Calculated properties

At the LDA level, CdMg4ZnSe6 (P3m1) shows a ΔHf of -1.02 eV/atom. At the PBE level, Sb on the Se site (SbSe) (site 6 of 7) in a sheet of ordered PtSe1.75Te0.25 (dopant: Sb, 14.3%) (remark: doubtful) shows an E_vac − EF of 5.32 eV. According to LDA, PbSi5Ge4C2 (No. 8) (remark: doubtful: it includes the strain energy of another functional's geometry) has a ΔHf of 0.35 eV/atom. At the vdW-DF-cx level, the (11-20) surface of HfZrN2 (P-6m2) (4.7 Å film) (remark: doubtful: it includes the strain energy of another functional's geometry) shows a surface energy per unit area of 3.13 J/m². According to PBE, CrNi2S4 (Fd-3m) has a near-Fermi-level density of states (DOS, window half-width ≈ 0.4 eV) of 0.713 states/eV per atom. At the LDA level, the (010) facet of tantalum pentoxide (Ta2O5) (No. 59) (13.0 Å thick layer) shows a CBM depth below vacuum of 5.04 eV. Experimentally, Ta2O5 (phase not stated) has an electron affinity of 3.2 eV. At the PBE level, PtCuAl3 (No. 156) shows a volume per atom of 15.8 Å^3/atom. At the PBEsol level, a neutral Nb vacancy in A15 Nb3Sn (Pm-3n) (32-atom cell, Nb-rich) shows a formation energy of 2.12 eV. According to PBEsol, the (101) facet of ditantalum silicide (Ta2Si) (No. 140) (3.9 Å thick layer) has a surface energy per unit area of 2.70 J/m². According to HSE06@PBE, Al3PAs2 (No. 119) has a computed largest eigenvalue gap in the neighborhood of the Fermi level of 2.107 eV and a computed highest occupied to lowest unoccupied eigenvalue gap of 2.107 eV. According to HSE06, SnSi2Ge3 (No. 156) (remark: doubtful: the step to a band edge, which was taken from another method's bands, may not hold here) has a computed highest occupied to lowest unoccupied eigenvalue gap of 0.000 eV. At the PBEsol level, a neutral vacancy on the Ba sublattice (VBa) (site 1 of 2) in 4H-barium manganite (cell size N_atoms = 40) (remark: not the ground state) shows an avg. 1NN radial relaxation around the defect (+ outward, − inward) of 0.011 Å and a largest host-atom relaxation distance of 0.090 Å.